Calculated properties

We ran a calculation of effective masses (r2SCAN on HSE06's structure, without spin-orbit coupling) on BaZnO2 in P3121 and found that its hole mass in the lightest direction is 4.44 mₑ, its hole mass in the heaviest direction is 4.97 mₑ, its holes' distance to the next band at their edge is 0.06 eV, its electrons' least distance to the next band, among the states near their edge is 1.53 eV, its holes' least distance to the next band, among the states near their edge is 0.00 eV and its distance from the electrons' edge to the other spin's is 0.00 eV.
We ran a calculation of effective masses (r2SCAN on HSE06's structure, without spin-orbit coupling) on RbInO2 in R-3m and found that its hole mass in the lightest direction is 2.18 mₑ, its hole mass in the heaviest direction is 3.28 mₑ, its density-of-states mass of the holes is 11.12 mₑ, its holes' distance to the next band at their edge is 0.06 eV and its holes' least distance to the next band, among the states near their edge is 0.01 eV.
We ran a calculation of effective masses (r2SCAN on HSE06's structure, without spin-orbit coupling) on SiSeS in I212121, #24 and found that its hole mass in the lightest direction is 0.88 mₑ, its hole mass in the heaviest direction is 3.38 mₑ, its density-of-states mass of the holes is 2.35 mₑ, its holes' distance to the next band at their edge is 0.88 eV and its holes' least distance to the next band, among the states near their edge is 0.57 eV.
We ran DFT (r2SCAN) on potassium thallium aluminum sulfide (K2TlAlS4) in I-4, #82 and found that its hole mass in the lightest direction is 1.00 mₑ, its hole mass in the heaviest direction is 2.51 mₑ, its density-of-states mass of the holes is 1.58 mₑ, its holes' distance to the next band at their edge is 0.48 eV, its holes' least distance to the next band, among the states near their edge is 0.39 eV and its distance from the holes' edge to the other spin's is 0.00 eV.
When Ag2Ga2Se3S in C2, #5 is calculated with a calculation of effective masses (r2SCAN on HSE06's structure, without spin-orbit coupling), the hole mass in the lightest direction is 0.36 mₑ, the hole mass in the heaviest direction is 1.34 mₑ, the holes' distance to the next band at their edge is 0.24 eV, the electrons' least distance to the next band, among the states near their edge is 1.83 eV, the holes' least distance to the next band, among the states near their edge is 0.17 eV and the mean mass of the heavier carrier in r2SCAN is 0.66 mₑ.
When strontium zinc oxide (SrZn3O4) in I-42m, #121 is calculated with a calculation of effective masses (r2SCAN on HSE06's structure, without spin-orbit coupling), the hole mass in the lightest direction is 2.24 mₑ, the hole mass in the heaviest direction is 5.75 mₑ, the holes' distance to the next band at their edge is 0.10 eV, the electrons' least distance to the next band, among the states near their edge is 3.86 eV and the holes' least distance to the next band, among the states near their edge is 0.01 eV.
When ZnAs2 in P21/c is calculated with a calculation of effective masses (r2SCAN on HSE06's structure, without spin-orbit coupling), the hole mass in the lightest direction is 0.13 mₑ, the hole mass in the heaviest direction is 6.12 mₑ, the holes' distance to the next band at their edge is 0.49 eV, the electrons' least distance to the next band, among the states near their edge is 0.46 eV, the holes' least distance to the next band, among the states near their edge is 0.00 eV and the distance from the electrons' edge to the other spin's is 0.00 eV. In the lab, it shows a hole mass of 2.45 m_e (monoclinic).
When half-Heusler ScPtSb is calculated with a calculation of effective masses (r2SCAN on HSE06+D3's structure, without spin-orbit coupling), the hole mass in the lightest direction is 0.37 mₑ, the hole mass in the heaviest direction is 0.37 mₑ, the holes' distance to the next band at their edge is 0.00 eV, the electrons' least distance to the next band, among the states near their edge is 0.78 eV, the holes' least distance to the next band, among the states near their edge is 0.00 eV and the limited density-of-states mass of the electrons in r2SCAN is 2.77 mₑ.
We ran a calculation of effective masses (r2SCAN on HSE06's structure, without spin-orbit coupling) on InAlO3 in P63/mmc and found that its hole mass in the lightest direction is 1.19 mₑ, its hole mass in the heaviest direction is 3.05 mₑ, its holes' distance to the next band at their edge is 0.52 eV, its least vertical distance from the electrons' band to the next, near its edge, in r2SCAN is 1.46 eV and its holes' least distance to the next band, among the states near their edge is 0.12 eV.
When LiMg3SiAs in Pmm2, #25 is calculated with a calculation of effective masses (r2SCAN on HSE06's structure, without spin-orbit coupling), the hole mass in the lightest direction is 0.18 mₑ, the hole mass in the heaviest direction is 5.80 mₑ, the holes' distance to the next band at their edge is 0.11 eV, the electrons' least distance to the next band, among the states near their edge is 0.54 eV, the holes' least distance to the next band, among the states near their edge is 0.04 eV and the distance from the electrons' edge to the other spin's is 0.00 eV.
When indium gallium telluride (InGaTe2) in R3m, #160 is calculated with a calculation of effective masses (r2SCAN on HSE06+D3's structure, without spin-orbit coupling), the hole mass in the lightest direction is 0.08 mₑ, the hole mass in the heaviest direction is 0.78 mₑ, the holes' distance to the next band at their edge is 1.09 eV, the electrons' least distance to the next band, among the states near their edge is 0.33 eV, the holes' least distance to the next band, among the states near their edge is 0.99 eV and the mean mass of the heavier carrier in r2SCAN is 0.32 mₑ.
When Ag2Se in Cmcm is calculated with a calculation of effective masses (r2SCAN on HSE06's structure, without spin-orbit coupling), the hole mass in the lightest direction is 0.22 mₑ, the hole mass in the heaviest direction is 1.79 mₑ, the holes' distance to the next band at their edge is 0.46 eV, the electrons' least distance to the next band, among the states near their edge is 0.22 eV, the holes' least distance to the next band, among the states near their edge is 0.27 eV and the mean mass of the heavier carrier in r2SCAN is 0.50 mₑ. Experimentally, Ag2Se (P212121) has a hole mass of 0.54 m_e.
When Li2ZnO2 in P42/nmc is calculated with a calculation of effective masses (r2SCAN on HSE06's structure, without spin-orbit coupling), the hole mass in the lightest direction is 2.29 mₑ, the hole mass in the heaviest direction is 2.37 mₑ, the holes' distance to the next band at their edge is 0.00 eV, the electrons' least distance to the next band, among the states near their edge is 1.48 eV and the holes' least distance to the next band, among the states near their edge is 0.00 eV.
When CdZnGe2O6 in C2/c, #15 is calculated with a calculation of effective masses (r2SCAN on HSE06's structure, without spin-orbit coupling), the hole mass in the lightest direction is 2.45 mₑ, the hole mass in the heaviest direction is 7.78 mₑ, the holes' distance to the next band at their edge is 0.15 eV, the electrons' least distance to the next band, among the states near their edge is 3.18 eV, the holes' least distance to the next band, among the states near their edge is 0.00 eV and the distance from the electrons' edge to the other spin's is 0.00 eV.
We ran a calculation of effective masses (r2SCAN on HSE06+D3's structure, without spin-orbit coupling) on bismuth sulfobromide (BiSBr) in Pmmn, #59 and found that its hole mass in the lightest direction is 0.51 mₑ, its hole mass in the heaviest direction is 1.27 mₑ, its holes' distance to the next band at their edge is 0.91 eV, its electrons' least distance to the next band, among the states near their edge is 0.00 eV and its holes' least distance to the next band, among the states near their edge is 0.00 eV.
When CuPt-ordered InGaP2 in R3m is calculated with a calculation of effective masses (r2SCAN on HSE06's structure, without spin-orbit coupling), the hole mass in the lightest direction is 0.30 mₑ, the hole mass in the heaviest direction is 1.19 mₑ, the holes' distance to the next band at their edge is 0.00 eV, the electrons' least distance to the next band, among the states near their edge is 0.99 eV, the holes' least distance to the next band, among the states near their edge is 0.00 eV and the mean mass of the heavier carrier in r2SCAN is 0.41 mₑ.